[HSE06 (relaxed in HSE06)] a-InGaZnO4 containing one V_O (cooling rate = 3 K/ps), 168-atom sample no. 3, Fermi level at the conduction band minimum, against ½O2 (remark: a learned potential made the glass; not checked against measurements): formation energy of the most stable site plus percolation barrier for migration, charge +2 = 3.57 eV